At the r²SCAN+rVV10 and r²SCAN level, MgHg2Te3 (No. 9) (remark: signs depend on the cell's orientation) shows a piezoelectric strain coefficient (d31) of 1.2 pC/N, a piezoelectric strain coefficient (d32) of 1.5 pC/N, a piezoelectric strain coefficient (d33) of -2.9 pC/N and a piezoelectric strain coefficient (d35) of 1.0 pC/N.
At the r²SCAN+rVV10 and r²SCAN level, BaSr3Sb2O (No. 107) (remark: signs depend on the cell's orientation) shows a piezoelectric strain coefficient (d15) of 5.2 pC/N, a piezoelectric strain coefficient (d31) of 5.1 pC/N and a piezoelectric strain coefficient (d33) of -19.2 pC/N.
According to r2SCAN, N-phase sodium niobate (remark: signs depend on the cell's orientation) has a piezoelectric strain coefficient (d15) of 149 pC/N, a piezoelectric strain coefficient (d22) of 42.7 pC/N, a piezoelectric strain coefficient (d31) of -0.9 pC/N and a piezoelectric strain coefficient (d33) of 15.7 pC/N.
According to r2SCAN, ScAs3O9 (No. 9) (remark: signs depend on the cell's orientation) has a piezoelectric strain coefficient (d31) of 1.3 pC/N, a piezoelectric strain coefficient (d32) of -2.6 pC/N, a piezoelectric strain coefficient (d33) of 2.1 pC/N and a piezoelectric strain coefficient (d35) of 3.5 pC/N.
At the r²SCAN+rVV10 and r²SCAN level, SrP (No. 189) (remark: signs depend on the cell's orientation) shows a piezoelectric strain coefficient (d11) of -1.9 pC/N.
At the r²SCAN+rVV10 and r²SCAN level, In3AlSb4 (No. 215) (remark: signs depend on the cell's orientation) shows a piezoelectric strain coefficient (d14) of -3.2 pC/N.
According to r2SCAN, BaAl2Sb2O7 (R32) (remark: signs depend on the cell's orientation) has a piezoelectric strain coefficient (d11) of -3.8 pC/N and a piezoelectric strain coefficient (d14) of -1.3 pC/N.
According to r²SCAN+rVV10 and r²SCAN, CaNb2F12 (No. 5) (remark: signs depend on the cell's orientation) has a piezoelectric strain coefficient (d14) of 11.3 pC/N, a piezoelectric strain coefficient (d16) of 9.2 pC/N, a piezoelectric strain coefficient (d21) of 4.9 pC/N, a piezoelectric strain coefficient (d22) of -4.8 pC/N, a piezoelectric strain coefficient (d23) of -0.5 pC/N and a piezoelectric strain coefficient (d25) of -9.2 pC/N.
At the r2SCAN level, GeSiON2 (No. 8) (remark: signs depend on the cell's orientation) shows a piezoelectric strain coefficient (d31) of -0.1 pC/N, a piezoelectric strain coefficient (d32) of -0.9 pC/N, a piezoelectric strain coefficient (d33) of 1.2 pC/N and a piezoelectric strain coefficient (d35) of 0.0 pC/N.
According to r²SCAN+rVV10 and r²SCAN, Al2BiAs (I-42d) (remark: signs depend on the cell's orientation) has a piezoelectric strain coefficient (d14) of 3.1 pC/N and a piezoelectric strain coefficient (d36) of 3.5 pC/N.
At the r²SCAN+U and HSE06 level, Zr15VO32 (P1) (remark: signs depend on the cell's orientation) shows a piezoelectric strain coefficient (d21) of 0.4 pC/N, a piezoelectric strain coefficient (d22) of -0.5 pC/N, a piezoelectric strain coefficient (d23) of -0.8 pC/N, a piezoelectric strain coefficient (d24) of -1.2 pC/N, a piezoelectric strain coefficient (d25) of -2.2 pC/N and a piezoelectric strain coefficient (d26) of 0.1 pC/N.
At the r2SCAN level, Y2Cu2O2SeS (P4mm) (remark: signs depend on the cell's orientation) shows a piezoelectric strain coefficient (d15) of 14.1 pC/N, a piezoelectric strain coefficient (d31) of 0.2 pC/N and a piezoelectric strain coefficient (d33) of 1.5 pC/N.
At the r2SCAN level, CsGeB3O7 (No. 33) (remark: signs depend on the cell's orientation) shows a piezoelectric strain coefficient (d15) of -5.1 pC/N, a piezoelectric strain coefficient (d24) of -2.2 pC/N, a piezoelectric strain coefficient (d31) of -0.4 pC/N, a piezoelectric strain coefficient (d32) of -2.2 pC/N and a piezoelectric strain coefficient (d33) of 1.8 pC/N.
According to r2SCAN, ZnBeSe2 (No. 8) (remark: signs depend on the cell's orientation) has a piezoelectric strain coefficient (d31) of -0.4 pC/N, a piezoelectric strain coefficient (d32) of 0.7 pC/N, a piezoelectric strain coefficient (d33) of -0.3 pC/N and a piezoelectric strain coefficient (d35) of 0.8 pC/N.
According to r²SCAN+U and HSE06, ScTi2O5 (No. 9) (remark: signs depend on the cell's orientation) has a piezoelectric strain coefficient (d11) of -1.0 pC/N, a piezoelectric strain coefficient (d12) of -0.8 pC/N, a piezoelectric strain coefficient (d13) of 1.0 pC/N, a piezoelectric strain coefficient (d15) of -0.9 pC/N, a piezoelectric strain coefficient (d24) of 1.1 pC/N and a piezoelectric strain coefficient (d26) of -4.7 pC/N.
At the r2SCAN level, zinc oxide (No. 156) (remark: signs depend on the cell's orientation) shows a piezoelectric strain coefficient (d15) of 11.5 pC/N, a piezoelectric strain coefficient (d22) of 3.1 pC/N, a piezoelectric strain coefficient (d31) of 4.4 pC/N and a piezoelectric strain coefficient (d33) of -8.8 pC/N.